Cu4 P10 Sn1 (R3m) / r²SCAN (remark: signs depend on the cell's orientation) / electronic term of the EO tensor element r13 -0.81 pm/V / electronic term of the EO tensor element r22 -2.13 pm/V / electronic term of the EO tensor element r51 -0.88 pm/V / electronic term of the EO tensor element r33 -1.30 pm/V
In1 La5 S8 (I-4) / r²SCAN / effective LO phonon energy ħω_LO 31 meV
Nb1 O8 Ti3 (C2/m) / r2SCAN+U / hull distance 6 meV/atom / D_calc 4.63 g cm⁻³
CaRu2As2 (I4/mmm), electrons / r2SCAN + SOC (remark: The undoped crystal's own electrons and holes change the coefficient by 10 μV/K or more up to 10²¹ per cm³ at 300 K, up to 10²¹ at 600 K and up to 10²¹ at 900 K, and the second set's often at heavier doping and lower temperature too. Those values hang on the overlap, and on giving electrons and holes the same relaxation time. r2SCAN can close a real gap. HSE06 gives these bands no gap) / thermoelectric power at 900 K and a carrier density of 1e+18 cm⁻³ -4 uV/K / thermoelectric power at 900 K and a carrier density of 1e+19 cm⁻³ -4 uV/K / thermoelectric power at 900 K and a carrier density of 1e+20 cm⁻³ -4 uV/K / thermoelectric power at 900 K and a carrier density of 1e+21 cm⁻³ -3 uV/K
Lu3 O7 Ta1 (C2221) / r²SCAN / formation energy per atom -3.66 eV atom⁻¹
S8 Sn2 Zr3 (C2/m) / r2SCAN + SOC (remark: The undoped crystal's own electrons and holes change the coefficient by 10 μV/K or more up to 10¹⁸ per cm³ at 600 K and up to 10¹⁹ at 900 K, and the second set's often at heavier doping and lower temperature too. Those values hang on the gap, and on giving electrons and holes the same relaxation time. r2SCAN usually makes a gap too narrow. HSE06 gives these bands a gap of 1.03 eV) / intrinsic carrier concentration at 600 K 1.3e+17 per cm³ / intrinsic carrier concentration at 900 K 2.5e+18 per cm³
Cd1 Mg1 Se1 Te1 (Cc) / r2SCAN+rVV10 / Te a-axis RMS displacement at 298 K 0.125 Å / √⟨u_b²⟩ of Te at 298 K 0.130 Å / r.m.s. amplitude of thermal vibration of Te along the c-axis at T = 298 K 0.128 Å / Se a-axis RMS displacement at 298 K 0.124 Å / √⟨u_b²⟩ of Se at 298 K 0.129 Å / r.m.s. amplitude of thermal vibration of Se along the c-axis at T = 298 K 0.119 Å
BaMgS2 (Pmmn) / r2SCAN+rVV10 / Ba root mean square displacement (1D RMSD) at 0 K 0.041 Å / Mg root mean square displacement (1D RMSD) at 0 K 0.057 Å / S root mean square displacement (1D RMSD) at 0 K 0.055 Å